DFT results

compound; space group; method; result
rhombohedral NiGaF6; R-3; r²SCAN+U; "Ga–F nearest-neighbor distance 1.89 Å; Ni–F nearest-neighbor distance 1.90 Å"
tetragonal BaSr2Fe2O6; I4/mmm; r²SCAN+U; "abs(CQ) for Sr 45.3 MHz; highest Sr NQR frequency 7.55 MHz; iron electric field gradient (Vzz) 2.85 ×10²¹ V/m²; (Vxx − Vyy)/Vzz at the Fe site 0.00"
Pd2Te3; R-3m; r²SCAN+rVV10; N(EF) including spin-orbit coupling 0.36 per eV per atom
monoclinic KBaCuH4; P21/m; r²SCAN shifted to the HSE06 gap; "nc(589 nm) 1.94; refractive index for 589 nm light polarised parallel to the b-axis 2.01; refractive index along a* (λ = 589 nm) 2.03"
orthorhombic LaPdZn2Ga; Imm2; DFT (r2SCAN); worst-axis ρ0λ 17.5 ×10⁻¹⁶ Ω m²
tetragonal Sc4C2ON; I-4m2; DFT (r2SCAN); "σ_abs/V for a small spherical nanoparticle in water at λ = 400–700 nm 20 μm²/μm³; σ_abs/V for a small spherical nanoparticle in water at λ = 700–1350 nm 13 μm²/μm³"
tetragonal FeRhAl2; I4/mmm; DFT (r2SCAN); "width of the hyperbolic frequency range 0.00 eV; mean interband ε″ (800–2500 nm) 28"
trigonal Sr3Ga3Ge2TaO14; P321; r²SCAN shifted to the HSE06 gap; "n(0) 1.80; electronic contribution to the dielectric constant 3.25; index of refraction n for 589 nm light 1.83; double refraction at long wavelengths 0.055; birefringence Δn at 589 nm 0.060; Abbe number 45"